First-principles data

[DD-r2SCAN] monoclinic HfO2 (P21/c), interstitial Ru, net spin 2 μB at charge +2 and 1 μB at charge +1 (remark: the spin is unsure; such values missed their lab check): emission FWHM at 0 K for electron capture in charge state +2 = 0.52 eV